low-density amorphous InGaZnO4 (5.24 g/cm³), O atom (bonded to 3 In; 3.76 Å from the defect) at an O vacancy (charge +2; the missing O was bonded to 2 In and 1 Zn; nearest metals In at 2.0 Å, In at 2.1 Å, Zn at 2.3 Å, Ga at 3.1 Å and Zn at 3.2 Å)
functional: LAK on r2SCAN geometries
remark: such values missed their lab check; a learned potential made the glass; includes a lasting rearrangement of the glass
quadrupole coupling C_Q of ¹⁷O: 3.48 MHz